First-principles data

| compound | symmetry | case | theory | remark | result | observed |
|---|---|---|---|---|---|---|
| GaAlSe3 (010) | Cc | 10.3 Å film | DFT (PBE) | - | mean distance to the closest neighbouring atom 2.388 Å; geometric slab thickness excluding atomic radii 8.511 Å; min. internuclear distance 2.328 Å | - |
| LuOBiS2 | P4/nmm | - | PBE+D3(BJ) | - | volume 20.7 Å3/atom | - |
| Ta6CN2 | P312 | neutral C antisite on the N site (site 1 of 2), 27-atom cell | DFT (PBEsol) | - | mean outward relaxation of the nearest neighbours around the defect 0.004 Å; largest atomic shift in the host crystal 0.015 Å | - |
| WMoTe4 | Cm | sheet, 1 layer | DFT (LDA) | - | calculated smallest valence-to-conduction band gap at the same k-point 1.069 eV | - |
| LaZnSbO | P4/nmm | - | HSEsol | - | calculated smallest valence-to-conduction band gap at the same k-point 0.641 eV | - |
| wurtzite tin carbide (11-20) | P63mc | 7.1 Å film, hydrogen-capped | DFT (PBEsol) | doubtful: it includes the strain energy of another functional's geometry | E_surf with the bulk solid and H2 molecules as reference states -0.235 J m⁻² | - |
| In2NS | R-3m | neutral N vacancy, 28-atom cell, from the pure elements | MACE-MPA-0 (machine-learned potential) | - | formation enthalpy -0.70 eV | - |
| rock-salt HfN | Fm-3m | (001) surface, 11.3 Å film | AM05 | doubtful: it includes the strain energy of another functional's geometry | surface energy σ 1.72 J m⁻² | - |
| Li4SiO4 | Cmcm | - | rigid-ion Morse (force field) | - | volume 9.2 Å3/atom | - |
| Hf2SnS6 | - | neutral Sn antisite on the S site (next to 2 Hf and 1 Sn) in a sheet, 27-atom cell | WC | doubtful: the k-points may have missed a band edge, or a crossing of bands | ionization potential 5.55 eV | - |
| h-BN-type magnesium oxide (10-10) | - | 18.1 Å film | DFT (PBEsol) | - | ionization potential 5.25 eV | MgO (Fm-3m): ionisation energy = 6.7 eV (MIES) |
| ordered Mo0.5W0.5O3 | P4mm | - | DFT (PBE) | - | mass per unit volume 5.403 g/cm³; mean distance to the closest neighbouring atom 1.822 Å; lattice parameter a 5.331 Å; lattice constant c 4.063 Å; average distance from W to its 5 nearest neighbors 1.883 Å; average distance from Mo to its 5 nearest neighbors 1.867 Å | - |